First-principles data

Formula & Space group & Method & Result \\
\hline
ordered AlSb0.5As0.5 & #115 & r²SCAN+rVV10 & mean atomic volume 25.8 Å3/atom \\
KCs2BP2 & #12 & r²SCAN+rVV10 & shortest B–P bond length 1.77 Å; shortest K–P bond length 3.20 Å; shortest Cs–B bond length 3.43 Å \\